DFT results

Q: What does ωB97X-D3(BJ) give for gaseous GaH2(NiPr2)⁺ (doublet, cation of: (diisopropylamido)dihydridogallium)?
A: The Ga-H distance (center to ligand) is 1.542 Å, the Ga-N distance is 1.973 Å, the H-Ga-H angle is 138 degrees and the H-Ga-N angle is 111 degrees.

Task: estimate the PBE0-D3(BJ) result for gaseous [GaH2Br]2.
Answer: Ga-H distance (centre to ligand) 1.536 Å, Ga-Br distance (centre to ligand) 2.507 Å, intrinsic atomic orbital charge on the central Ga 0.45 e, Bader charge on the central Ga 1.25 e and distance between the two central atoms 3.360 Å

Task: estimate the ωB97X-D3(BJ) result for gaseous GaH2(SiMe3) (name: dihydrido(trimethylsilyl)gallium).
Answer: Ga-H distance (center to ligand) 1.580 Å, Ga-Si distance 2.401 Å, H-Ga-H angle 115 degrees, smallest H-Ga-Si angle 122 degrees and largest H-Ga-Si angle 123 degrees

Task: estimate the ωB97X-D3(BJ) result for gaseous GaH(NMe3)⁺ (doublet, cation of: hydrido(trimethylamine)gallium).
Answer: Ga-H distance (center to ligand) 1.589 Å, Ga-N distance 2.057 Å and H-Ga-N angle 108 degrees

Task: estimate the ωB97X-D3(BJ) result for gaseous GaH2(SMe)⁻ (doublet, anion of: dihydrido(methanethiolato)gallium).
Answer: Ga-H distance (center to ligand) 1.612 Å, Ga-S distance 2.319 Å, H-Ga-H angle 115 degrees and H-Ga-S angle 107 degrees

Q: What does ωB97X-D3(BJ) give for gaseous GaH(NH2)2⁻ (doublet, anion of: diamidohydridogallium) (remark: the ion is at best metastable)?
A: The Ga-H distance (center to ligand) is 1.620 Å, the Ga-N distance (center to ligand) is 1.932 Å, the smallest H-Ga-N angle is 110 degrees, the largest H-Ga-N angle is 114 degrees and the N-Ga-N angle is 107 degrees.

Q: What does ωB97X-D3(BJ) give for gaseous GaH2(SMe)⁺ (doublet, cation of: dihydrido(methanethiolato)gallium)?
A: The Ga-H distance (center to ligand) is 1.531 Å, the Ga-S distance is 2.410 Å, the H-Ga-H angle is 146 degrees, the smallest H-Ga-S angle is 106 degrees and the largest H-Ga-S angle is 108 degrees.

Q: What does ωB97X-D3(BJ) give for gaseous GaHFCl⁺ (doublet, cation of: chlorofluorohydridogallium)?
A: The Ga-H distance is 1.513 Å, the Ga-F distance is 1.700 Å, the Ga-Cl distance is 2.429 Å, the Cl-Ga-F angle is 91 degrees, the Cl-Ga-H angle is 113 degrees and the F-Ga-H angle is 156 degrees.

Task: estimate the ωB97X-D3(BJ) result for gaseous GaH2(NHtBu)⁺ (doublet, cation of: (tert-butylamido)dihydridogallium).
Answer: Ga-H distance (center to ligand) 1.540 Å, Ga-N distance 1.990 Å, H-Ga-H angle 141 degrees, smallest H-Ga-N angle 109 degrees and largest H-Ga-N angle 110 degrees

Task: estimate the ωB97X-D3(BJ) result for gaseous GaH(NH2)2 (name: diamidohydridogallium).
Answer: Ga-H distance (center to ligand) 1.552 Å, Ga-N distance (center to ligand) 1.818 Å, H-Ga-N angle 121 degrees and N-Ga-N angle 117 degrees

Task: estimate the ωB97X-D3(BJ) result for gaseous GaH(OH)2⁻ (doublet, anion of: hydridodihydroxogallium).
Answer: Ga-H distance (center to ligand) 1.623 Å, shortest Ga-O distance (center to ligand) 1.875 Å, longest Ga-O distance (center to ligand) 1.892 Å, smallest H-Ga-O angle 108 degrees, largest H-Ga-O angle 114 degrees and O-Ga-O angle 104 degrees

Q: What does ωB97X-D3(BJ) give for gaseous GaH2(OtBu)⁺ (doublet, cation of: (tert-butoxo)dihydridogallium)?
A: The Ga-H distance (center to ligand) is 1.535 Å, the Ga-O distance is 1.953 Å, the H-Ga-H angle is 147 degrees, the smallest H-Ga-O angle is 106 degrees and the largest H-Ga-O angle is 107 degrees.

Task: estimate the PBE0-D3(BJ) result for gaseous [GaHCl2]2.
Answer: Ga-H distance (centre to ligand) 1.527 Å, shortest Ga-Cl distance (centre to ligand) 2.126 Å, longest Ga-Cl distance (centre to ligand) 2.336 Å, intrinsic atomic orbital charge on the central Ga 0.67 e, Bader charge on the central Ga 1.48 e and distance between the two central atoms 3.294 Å

Q: What does ωB97X-D3(BJ) give for gaseous GaH3(CO) (name: carbonyltrihydridogallium)?
A: The Ga-H distance (center to ligand) is 1.568 Å, the Ga-C distance is 2.309 Å, the smallest C-Ga-H angle is 94 degrees, the largest C-Ga-H angle is 95 degrees and the H-Ga-H angle is 119 degrees.

Q: What does ωB97X-D3(BJ) give for gaseous GaH (name: gallium monohydride)?
A: The Ga-H distance is 1.672 Å.

Task: estimate the ωB97X-D3(BJ) result for gaseous GaHI2 (name: hydridodiiodogallium).
Answer: Ga-H distance 1.549 Å, Ga-I distance (center to ligand) 2.450 Å, H-Ga-I angle 122 degrees and I-Ga-I angle 116 degrees

Task: estimate the ωB97X-D3(BJ) result for gaseous GaH(NMe2)⁻ (singlet, anion of: (dimethylamido)hydridogallium).
Answer: Ga-H distance (center to ligand) 1.718 Å, Ga-N distance 1.944 Å and H-Ga-N angle 94 degrees

Task: estimate the ωB97X-D3(BJ) result for gaseous GaH3(SMe2) (name: (dimethyl sulfide)trihydridogallium).
Answer: Ga-H distance (center to ligand) 1.577 Å, Ga-S distance 2.466 Å, smallest H-Ga-H angle 118 degrees, largest H-Ga-H angle 119 degrees, smallest H-Ga-S angle 96 degrees and largest H-Ga-S angle 99 degrees

Q: What does ωB97X-D3(BJ) give for the gas-phase ligand exchange GaF3 + AlH(CH3)2 → GaHF2 + Al(CH3)2F?
A: The Ga-H distance (new bond in the first product) is 1.54 Å, the Ga-H Mayer bond order (new bond in the first product) is 0.97, the Hirshfeld charge on the Ga in the first product is 0.68 e, the Al-F distance (new bond in the second product) is 1.67 Å, the Al-F Mayer bond order (new bond in the second product) is 1.06 and the Hirshfeld charge on the Al in the second product is 0.65 e.

Q: What does ωB97X-D3(BJ) give for gaseous GaH2(NMe2)⁻ (doublet, anion of: (dimethylamido)dihydridogallium) (remark: the ion is at best metastable)?
A: The Ga-H distance (center to ligand) is 1.617 Å, the Ga-N distance is 1.930 Å, the H-Ga-H angle is 116 degrees and the H-Ga-N angle is 107 degrees.

Task: estimate the ωB97X-D3(BJ) result for gaseous GaH2(OtBu) (name: (tert-butoxo)dihydridogallium).
Answer: Ga-H distance (center to ligand) 1.557 Å, Ga-O distance 1.782 Å, H-Ga-H angle 127 degrees, smallest H-Ga-O angle 113 degrees and largest H-Ga-O angle 120 degrees

Q: What does PBE0-D3(BJ) give for gaseous [GaH2F]2?
A: The Ga-H distance (centre to ligand) is 1.536 Å, the Ga-F distance (centre to ligand) is 1.939 Å, the intrinsic atomic orbital charge on the central Ga is 0.83 e, the Bader charge on the central Ga is 1.49 e and the distance between the two central atoms is 2.980 Å.

Q: What does ωB97X-D3(BJ) give for gaseous GaH2Me⁺ (doublet, cation of: dihydrido(methyl)gallium)?
A: The Ga-H distance (center to ligand) is 1.530 Å, the Ga-C distance is 2.337 Å, the C-Ga-H angle is 101 degrees and the H-Ga-H angle is 159 degrees.

Q: What does ωB97X-D3(BJ) give for gaseous GaH(NEtMe)⁺ (singlet, cation of: (ethylmethylamido)hydridogallium)?
A: The Ga-H distance (center to ligand) is 1.514 Å, the Ga-N distance is 1.751 Å and the H-Ga-N angle is 175 degrees.

Task: estimate the ωB97X-D3(BJ) result for gaseous GaH3(AsH3) (name: (arsine)trihydridogallium).
Answer: Ga-H distance (center to ligand) 1.573 Å, Ga-As distance 2.606 Å, As-Ga-H angle 97 degrees and H-Ga-H angle 119 degrees

Task: estimate the ωB97X-D3(BJ) result for gaseous GaH2(NEt2) (name: (diethylamido)dihydridogallium).
Answer: Ga-H distance (center to ligand) 1.563 Å, Ga-N distance 1.817 Å, H-Ga-H angle 126 degrees and H-Ga-N angle 117 degrees

Task: estimate the ωB97X-D3(BJ) result for gaseous GaH3(C2H4)⁻ (doublet, anion of: (ethylene)trihydridogallium).
Answer: Ga-H distance (center to ligand) 1.619 Å, shortest Ga-C distance (center to ligand) 2.093 Å, longest Ga-C distance (center to ligand) 2.934 Å, smallest C2H4-Ga-H angle 100 degrees, largest C2H4-Ga-H angle 123 degrees and H-Ga-H angle 111 degrees